First-principles data

compound  symmetry  system  functional  result
(1 0 0) LuSc3As4 surface  Pm-3m  slab: large  RPBE  adsorption energy of O by RPBE 0.34 eV
Ba2CaCu2Si2  R-3m  -  rev-vdW-DF2  energy of formation -0.4 eV/atom
CeTeCl  Pnma  -  r2SCAN+rVV10  volume 28 Å³/atom
RbAsS6  Pmn21  -  r2SCAN+rVV10  energy of formation -0.4 eV/atom
RbBa7Sc4Nb4O24  P-43m  neutral vacancy on the O sublattice (V_O), O-rich  GGA-PBEsol  defect formation energy 0.4 eV
As7PO20  P1  -  r²SCAN  volume 11 Å³/atom
Li2SrSn2Te4  R-3m  -  r²SCAN  shear modulus 21 GPa; Young's modulus 52 GPa
PbMg2O4  P4122  -  the study of doping limits (r2SCAN, against HSE06's band edges)  p-type doping limit above the valence-band top 1.36 eV; n-type doping limit below the conduction-band bottom -0.12 eV